Simulation summary

compound & space group & system & functional & remark & formation energy [eV] \\
\hline
ordered Sc$_{0.75}$In$_{0.25}$N & R-3m & neutral missing N atom (v$_{\mathrm{N}}$) (next to 6 Sc), 32-atom cell, from the pure elements & PBEsol & - & 3.94 \\
CuPt-ordered GaP$_{0.5}$As$_{0.5}$ & - & neutral interstitial Cu (Cu$_{\mathrm{i}}$), 28-atom cell, from the pure elements & SCAN & doubtful: it includes the strain energy of another functional's geometry & 2.40 \\
ordered Mg$_{0.4}$Zn$_{0.6}$O & R3m & neutral missing Mg atom (v$_{\mathrm{Mg}}$) (site 1 of 2), 30-atom cell, from the pure elements & PBE & - & 8.11 \\
ordered Mg$_{0.5}$Zn$_{0.5}$O & P-4m2 & neutral missing O atom (v$_{\mathrm{O}}$), 32-atom cell, from the pure elements & PBE & doubtful: it includes the strain energy of another functional's geometry & 4.27 \\
ordered In$_{0.5}$Ga$_{1.5}$O$_3$ & R3 & neutral missing In atom (v$_{\mathrm{In}}$), 40-atom cell, from the pure elements & r2SCAN & - & 8.70 \\
ordered Sc$_{0.8}$Al$_{0.2}$N & C2/m & neutral missing N atom (v$_{\mathrm{N}}$) (next to 2 Al and 4 Sc), 30-atom cell, from the pure elements & PBE & doubtful: it includes the strain energy of another functional's geometry & 3.03 \\
rhombohedral bismuth iron oxide & - & neutral missing Fe atom (v$_{\mathrm{Fe}}$), 30-atom cell, from the pure elements & r2SCAN+rVV10 & doubtful: it includes the strain energy of another functional's geometry & 5.30 \\
ordered ZnS$_{0.4}$Te$_{0.6}$ & Cm & neutral Zn antisite on the Te site (Zn$_{\mathrm{Te}}$) (site 3 of 3), 30-atom cell, from the pure elements & PBEsol & - & 3.09 \\
CaF2-type nickel disilicide & - & neutral missing Ni atom (v$_{\mathrm{Ni}}$), 24-atom cell, Ni-rich & AM05 & doubtful: it includes the strain energy of another functional's geometry & 2.53 \\
indium gallium zinc oxide & R3m & neutral Ga antisite on the Zn site (Ga$_{\mathrm{Zn}}$), 28-atom cell, from the pure elements & PBE+D3(BJ) & doubtful: it includes the strain energy of another functional's geometry & -0.01 \\
ordered GaSe$_{0.75}$S$_{0.25}$ & P3m1 & neutral missing Ga atom (v$_{\mathrm{Ga}}$) (site 3 of 4), 32-atom cell, from the pure elements & LDA & doubtful: it includes the strain energy of another functional's geometry & 2.74 \\
Cu$_2$NI & I-4m2 & neutral missing Cu atom (v$_{\mathrm{Cu}}$), 36-atom cell, from the pure elements & SevenNet-0 (machine-learned potential) & - & 1.18 \\
Ta3Ge5Si & C2 & neutral Ge vacancy (next to 5 Ge and 5 Ta), 27-atom cell, from the pure elements & PET-OMat-S (machine-learned potential) & - & 0.97 \\
ordered SnGe$_{0.5}$Si$_{1.5}$N$_4$ & Pm & neutral missing Si atom (v$_{\mathrm{Si}}$) (site 2 of 3), 28-atom cell, from the pure elements & PET-OMat-S (machine-learned potential) & - & 9.13 \\
ordered Si$_{0.5}$Ge$_{2.5}$N$_4$ & Pm & neutral Si antisite on the Ge site (Si$_{\mathrm{Ge}}$) (site 4 of 5), 28-atom cell, from the pure elements & PBE & doubtful: it includes the strain energy of another functional's geometry & -2.44 \\
W$_4$Mo$_3$ & I4/mmm & neutral missing W atom (v$_{\mathrm{W}}$) (next to 8 Mo), 35-atom cell, W-rich & r2SCAN & doubtful & 3.29 \\
HfTi$_2$TaSi$_8$ & Pm & neutral missing Si atom (v$_{\mathrm{Si}}$) (site 3 of 8), 24-atom cell, from the pure elements & PBE & - & 0.94 \\
TaMoN2 & P-3m1 & neutral N vacancy, 36-atom cell, from the pure elements & MACE-MPA-0 (machine-learned potential) & - & 1.96 \\
GeSiN$_2$O & Cm & neutral missing Ge atom (v$_{\mathrm{Ge}}$), 30-atom cell, from the pure elements & PBE & - & 9.59 \\
CsLiH$_4$SO$_5$ & Cm & neutral missing H atom (v$_{\mathrm{H}}$) (site 2 of 3), 24-atom cell, from the pure elements & PBE+D3(BJ) & doubtful: it includes the strain energy of another functional's geometry & 2.78 \\
ordered Ga$_{0.5}$Al$_{0.5}$As$_{0.5}$Sb$_{0.5}$ & R3m & neutral missing Al atom (v$_{\mathrm{Al}}$), 28-atom cell, from the pure elements & PBEsol & - & 2.83 \\
InGa$_3$Al$_2$N$_6$ & P3m1 & neutral In antisite on the N site (In$_{\mathrm{N}}$) (site 1 of 6), 36-atom cell, from the pure elements & PBE+D3(BJ) & doubtful: it includes the strain energy of another functional's geometry & 6.79 \\
Na$_2$Au & I4/mcm & neutral interstitial C (C$_{\mathrm{i}}$), 24-atom cell, Na-rich & PBEsol & doubtful & 3.43 \\
SnSb2Te4 & - & neutral Sb-on-Sn antisite in a sheet, 28-atom cell, from the pure elements & PET-OMat-S (machine-learned potential) & - & 0.66 \\
ordered ZnS$_{0.5}$Te$_{0.5}$ & P3m1 & neutral missing S atom (v$_{\mathrm{S}}$), 36-atom cell, from the pure elements & PET-OMat-S (machine-learned potential) & - & 3.18 \\
ordered Sc$_{0.875}$Al$_{0.125}$N & C2/m & neutral missing N atom (v$_{\mathrm{N}}$) (site 2 of 4), 32-atom cell, from the pure elements & PBEsol & doubtful & 3.18 \\
In2AlAs3 & Cm & neutral In vacancy, 30-atom cell, from the pure elements & MACE-MPA-0 (machine-learned potential) & - & 2.17 \\
ordered In$_{0.5}$Ga$_{0.5}$P$_{0.5}$Sb$_{0.5}$ & P3m1 & neutral interstitial O (O$_{\mathrm{i}}$), 36-atom cell, from the pure elements & MACE-MPA-0 (machine-learned potential) & - & -2.58 \\
NbMo$_2$S$_3$Se$_3$ & P3m1 & neutral Mo antisite on the Nb site (Mo$_{\mathrm{Nb}}$), 36-atom cell, from the pure elements & PET-OMAD-S (machine-learned potential) & doubtful: it includes the strain energy of another functional's geometry & 0.38 \\
Pb$_2$SnSe$_3$ & P2/m & neutral missing Se atom (v$_{\mathrm{Se}}$) (site 4 of 4), 24-atom cell, from the pure elements & LDA & doubtful & 2.24 \\
Bi$_3$As$_5$ & R3m & neutral Bi antisite on the As site (Bi$_{\mathrm{As}}$) (next to 3 Bi), 32-atom cell, Bi-rich & vdW-DF-cx & doubtful: it includes the strain energy of another functional's geometry & 0.52 \\
SnSi$_4$C & P3m1 & neutral missing Si atom (v$_{\mathrm{Si}}$) (next to 3 C and 1 Si), under -1.6% of biaxial strain in the (0001) plane (on the ordered crystal's own axes), 24-atom cell, from the pure elements & PBEsol & doubtful & -0.76 \\